At the r²SCAN+rVV10 level, the reaction [C2H3O2]* + Ru(dmbd)(CO)3 → [C2H3O2]Ru(dmbd)(CO)2* + CO (Ru(dmbd)(CO)3 = tricarbonyl(2,3-dimethylbutadiene)ruthenium) at a full inhibitor layer of acetic acid (bound by AcOH + OH* → C2H3O2* + H2O; 3.4 per nm²) on amorphous SiO2 with 4.1 OH per nm² (1.45 nm² cell) (remark: not checked against measurements; an unconfirmed saddle; one patch of a glass that a learned potential made; the slab has a lower form) shows a transition-state energy (relative to the separated reactants) of 0.94 eV and an activation barrier (from the adsorbed state) of 1.72 eV.
At the rev-vdW-DF2//r²SCAN+rVV10 level, the reaction [C5H7O2]* + Mo(NMe2)4 → NMe2* + [C5H7O2]Mo(NMe2)3 (Mo(NMe2)4 = tetrakis(dimethylamido)molybdenum) at a full inhibitor layer of acetylacetone (enol) (bound by Hacac + NH2* → C5H7O2* + NH3; 3.4 per nm²), less one molecule per cell, on amorphous Si<sub>3</sub>N<sub>4</sub> surface with 4.3 NH<sub>2</sub> nm⁻² and 4.3 NH nm⁻² (1.16 nm² cell) (remark: not checked against measurements; from a constrained structure, not a true saddle; its edge-sharing tetrahedra may be unusually reactive; one patch of a glass that a learned potential made; the slab has a lower form) shows a transition-state energy (relative to the separated reactants) of 3.14 eV and an activation barrier (from the adsorbed state) of 4.12 eV.
According to optB88-vdW//r²SCAN+rVV10, the reaction [CH2O3S]H* + RuO4 → [CH2O3S]ORuO2(OH)* at a full inhibitor layer of methanesulfonic acid (bound by MeSO3H → CH3SO3* + ½ H2; 5.7 per nm²) on bare Ru(0001) (1.57 nm² cell) (remark: not checked against measurements) has a transition-state energy (relative to the separated reactants) of -0.20 eV and a reaction energy (from the separated reactants to the adsorbed products) of -1.72 eV.